Simulation summary

According to r2SCAN, RbKS3 (space group Cmc21) has a ΔEf of -0.98 eV/atom.
According to r2SCAN+D3(BJ), a substitutional phosphorus impurity at the sulfur site (P_S) in a sheet of In₆TeSe₃S₂ (1 in every 6 substituted) has a cell spin magnetic moment of 1 Bohr magnetons and a largest atomic spin magnetic moment of 0.295 Bohr magnetons.
At the LDA level, GaAl₃MgCdO₈ (space group R3m) shows a ΔH_mix relative to CdMgGa₄O₈ (F4̄3m) and CdMgAl₄O₈ (F4̄3m) of 3.442 meV per atom.
According to SCAN, a neutral tantalum-on-hafnium antisite (Ta_Hf) in Ta₂HfSi₆ (space group C222) (36-site supercell) has a N(E) within ~0.4 eV of EF of 0.252 states/eV per atom.
At the PBEsol level, the titanium nitride(001) surface (d_slab = 8.5 Å) (remark: doubtful: it includes the strain energy of another functional's geometry) shows a γ_surf of 1.61 J/m^2.
At the HSEsol level, the PbCdSeTe(112̄0) surface (space group P3m1) (d_slab = 6.9 Å) shows a CBM depth below vacuum of 3.26 eV.
According to MACE-MPA-0+D3(BJ) (machine-learned potential), Cd substituting for Ga in In2GaAlO6 (space group P-6m2) (1 in 4) has an energy of substitution of 3.37 eV.
According to LDA, a nanosheet of MoSSe (space group P3̄m1) (1L nanosheet) (remark: doubtful) has a valence band maximum below the vacuum level of 5.40 eV.
At the PBEsol level, the CuMgO₂(100) surface (space group Pmn2₁) (d_slab = 5.0 Å) shows a work function Φ of 4.93 eV.
According to LDA, GaIn₃Cd₂S₈ (space group C2) has a calculated energy band gap of 0.82 eV.
According to LDA, CoNiS₂ (space group P3̄m1) (remark: doubtful: it includes the strain energy of another functional's geometry) has a ΔEf of -0.52 eV/atom.
According to PBEsol, the Ti₃HfN₂(010) surface (space group Amm2) (d_slab = 13.9 Å) has a work function Φ of 3.64 eV.
At the r2SCAN level, Si substituting for Hf in SnHfO4 (space group Cmmm) (1 in 4) shows a lattice parameter a of 6.662 angstrom, a unit-cell edge length b of 6.725 angstrom, a c-axis lattice parameter of 3.135 angstrom, an average distance from the dopant site to its 6 nearest neighbors of 1.854 angstrom and a change in average atomic volume of -4.821 %.
At the PBE+D3(BJ) level, a substitutional chlorine impurity at the sulfur site (Cl_S) (site 1 of 3) in PtSn₂S₆ (space group P3̄m1) (1 in every 24 substituted) shows an energy of substitution of 0.77 eV.
At the rSCAN level, Ge₉Si (space group R3m) shows a calculated largest Eg near the Fermi energy of 0.476 eV and a calculated electronic gap between occupied and empty levels of 0.476 eV.
At the LDA level, the (110) surface of Al2CoCu (space group P4/mmm) (6.0 Å film) shows a N(E) within ~0.2 eV of EF of 0.589 states/eV per atom.